{"formula": "trigonal Sc2Zr3N4", "sg": "P-3m1, No. 164", "xc": "r2SCAN meta-GGA", "mass density [g cm⁻³]": 5.78, "cohesive energy (E_coh) [eV per atom]": 6.71, "Fermi-level density of states [per eV per atom]": 0.266}
{"formula": "monoclinic Lu2Si2O7", "sg": "C2/m, No. 12", "xc": "r2SCAN (on a learned potential's structures, which DFT didn't relax again where its forces were small, with any size correction from that potential's own relaxations)", "interstitial Cu migration barrier along the lowest-energy path [eV]": 0.418}
{"formula": "monoclinic MgWO4", "xc": "r2SCAN meta-GGA", "optical permittivity ε_opt": 4.10, "lowest optical phonon frequency at Γ [cm^-1]": 98, "highest zone-centre vibrational frequency including the LO shift [cm^-1]": 924}
{"formula": "trigonal Sr9Sn3O2", "sg": "P-3m1, No. 164", "case": "interstitial H", "xc": "the study of a defect in HSE06 (with r2SCAN's lattice and size correction)", "HSE06 ΔE_form(H_i, q = +1) at the top of the valence band with the chemical potential taken from H2 gas [eV]": -0.65}
{"formula": "hexagonal HfRe2(11-22) slab", "sg": "P6_3/mmc, No. 194", "xc": "r2SCAN meta-GGA", "γ_surf [J/m^2]": 3.18}
{"formula": "monoclinic Ti3TaN2", "sg": "P2_1/m, No. 11", "xc": "r2SCAN meta-GGA", "mass density [g cm⁻³]": 7.81, "decomposition energy ΔEd (compound minus competing phases) [meV atom⁻¹]": 53, "cohesive energy (E_coh) [eV per atom]": 6.61, "Fermi-level density of states [per eV per atom]": 0.41}
{"formula": "trigonal La3WSi6O18", "sg": "P3, No. 143", "xc": "r2SCAN meta-GGA", "computed bandgap energy [eV]": 1.47}
{"formula": "orthorhombic Gd3Co2Ge7", "sg": "Cmmm, No. 65", "xc": "r2SCAN meta-GGA", "shear modulus G [GPa]": 53, "Young's modulus [GPa]": 136}
{"formula": "chalcopyrite AgInS2", "xc": "r2SCAN+rVV10", "minimum swap energy ΔE_swap over pairs of unlike atoms [eV]": 1.24}
{"formula": "hexagonal antiperovskite Ba3BiN", "case": "neutral vacant N site", "xc": "r2SCAN meta-GGA", "change in net magnetic moment per vacancy [μ_B]": 0.00}
{"formula": "orthorhombic Ti2Ir3Si4", "sg": "Cmce, No. 64", "xc": "r2SCAN meta-GGA", "elongation of the crystal's equilibrium form": 1.01, "flatness of the crystal's equilibrium form": 1.08, "surface area fraction of the dominant form on the equilibrium crystal shape [%]": 29, "Wulff-shape surface energy Σγ_hkl A_hkl/ΣA_hkl [J/m^2]": 1.822, "5 nm particle formation energy [eV per atom]": -0.613, "sphericity Ψ of the equilibrium particle shape": 0.95}
{"formula": "half-Heusler HfCoBi(110) slab", "case": "spin-paired calculation", "xc": "r2SCAN meta-GGA", "γ_surf [J/m^2]": 1.63}
{"formula": "ScHf4C3N2", "sg": "R-3m", "xc": "r2SCAN meta-GGA", "volume [Å3/atom]": 12.1}
{"formula": "monoclinic CuMg2IrO6(10-2) slab", "sg": "P2_1/c, No. 14", "xc": "r2SCAN meta-GGA", "γ_surf [J/m^2]": 1.29}
{"formula": "Mg3CdS4", "sg": "Cmmm", "xc": "r2SCAN+rVV10", "volume [Å3/atom]": 18.2}
{"formula": "wurtzite InP", "sg": "P6_3mc, No. 186", "case": "interstitial Zn", "xc": "r2SCAN+rVV10, against HSE06's band edges", "donor energy level below the bottom of the conduction band [eV]": 0.45, "trap depth of the deepest defect level, relative to the nearest band edge [eV]": 0.73}
{"formula": "β-SnS", "sg": "Cmcm, No. 63", "case": "interstitial Cl", "xc": "a hydrogen-like model (on r2SCAN+rVV10's band mass)", "remark": "a hydrogen-like estimate", "HSE06 donor charge transition level below the conduction band minimum [eV]": 0.00, "deepest defect level from the nearest band edge (HSE06) [eV]": 0.00}
{"formula": "Ga", "sg": "Cmce", "xc": "r2SCAN meta-GGA", "magnetization M [μB/atom]": 0.00}
{"formula": "K2Pd2Sn", "sg": "P-3m1", "xc": "r2SCAN meta-GGA", "mass density [g cm⁻³]": 3.66, "decomposition energy ΔEd (compound minus competing phases) [meV atom⁻¹]": -10, "cohesive energy (E_coh) [eV per atom]": 2.97, "Fermi-level density of states [per eV per atom]": 0.59}
{"formula": "cubic Co2NbGa(110) slab", "sg": "Fm-3m, No. 225", "xc": "r2SCAN meta-GGA", "ΔE_ads of undissociated H2 at the r²SCAN level [eV]": -0.43}
{"formula": "Cr23C6-type Co23B6", "xc": "r2SCAN meta-GGA", "mass density [g cm⁻³]": 8.45, "decomposition energy ΔEd (compound minus competing phases) [meV atom⁻¹]": 38, "cohesive energy (E_coh) [eV per atom]": 5.11, "Fermi-level density of states [per eV per atom]": 0.78}
{"formula": "cubic Sm3ErO6", "sg": "Ia-3, No. 206", "xc": "r2SCAN meta-GGA", "remark": "4f moments left out", "magnetization M [μB/atom]": 0.00}
{"formula": "niningerite (MgS)", "xc": "HSE06 hybrid DFT", "computed direct band gap [eV]": 4.86}
{"formula": "triclinic Sr12Co5SnSi12O42", "sg": "P1, No. 1", "xc": "r2SCAN+U", "volume [Å3/atom]": 14.0}
{"formula": "MgCd3Se4", "sg": "P-43m", "xc": "HSE06 hybrid DFT", "computed bandgap energy [eV]": 1.98}
{"formula": "tetragonal Mg9Cu4", "sg": "I4/mmm, No. 139", "xc": "r2SCAN meta-GGA", "magnetization M [μB/atom]": 0.00}
{"formula": "AgZn2AlTe4", "sg": "I-4", "case": "neutral Ag vacancy, Ag-rich", "xc": "r2SCAN+rVV10", "ΔEf [eV]": 0.63}
{"formula": "orthorhombic Y2Co2Al", "sg": "Immm, No. 71", "xc": "r2SCAN meta-GGA", "bulk modulus B [GPa]": 86}
{"formula": "Ba3Bi5", "sg": "Fdd2", "xc": "r2SCAN meta-GGA", "volume [Å3/atom]": 39.6}
{"formula": "monoclinic LiAg3Ir4(SO4)8", "sg": "C2/m, No. 12", "xc": "HSE06 hybrid DFT", "E_f [eV per atom]": -1.12}
{"formula": "AlSbO4", "sg": "Cmmm", "case": "start: r²SCAN", "xc": "GW (G₀W₀@r2SCAN)", "computed bandgap energy [eV]": 4.70}
{"formula": "monoclinic LaAsO3(11-1) slab", "sg": "P2_1/m, No. 11", "xc": "r2SCAN meta-GGA", "semi-local DFT electron affinity (EA) [eV]": 2.38, "IE (semilocal DFT) [eV]": 5.57}